{"compound": "wurtzite AlN", "system": "sulfur–magnesium complex (S_N–Mg_Al), charge +1, spin 1/2, about Cs symmetry, nucleus: Mg with 4 N at 1.97 to 2.41 Å and 1 S at 2.35 Å, part of the defect, 2.12 Å from the atom with the most spin", "method": "PBEsol on HSE06 geometries", "remark": "the isotropic part lacks core polarization", "²⁵Mg isotropic hyperfine coupling constant [MHz]": 1.57, "anisotropic ²⁵Mg hyperfine coupling constant b (A∥ = a + 2b) [MHz]": -1.35}
{"compound": "pristine (110) face of NiAl", "system": "ordered monolayer of the alcohol C18H38O (R-OH → RO* + ½ H2, R = octadecyl), packing density 4.33 molecules/nm², 1 per supercell", "method": "BEEF-vdW on rev-vdW-DF2 geometries", "remark": "this kind of calculation missed its lab check; such changes were mostly too negative", "ΔΦ [eV]": -1.86}